Calculated properties

Compound  Symmetry  Functional  Remark  Magnetic moment per atom [Bohr magnetons per atom]
BaCdGa4O8  P-31m, no. 162  HSEsol  -  0.0
Sc2Cu5Ga3  R-3m, no. 166  DFT-r2SCAN  -  0.0
Sc3Cu3Zn  Cmcm, no. 63  DFT-r2SCAN  -  0.0
TlTa3O9  P21/m, no. 11  DFT-r2SCAN  -  0.0
Bi3InTe6  Cm, no. 8  r²SCAN+rVV10  -  0.0
ThRh5P2  Immm, no. 71  DFT-r2SCAN  -  0.0
BaSrDy4O8  Pmc21, no. 26  DFT-r2SCAN  4f moments left out  0.0
ZnSn2As2  R-3m, no. 166  r²SCAN+rVV10  -  0.0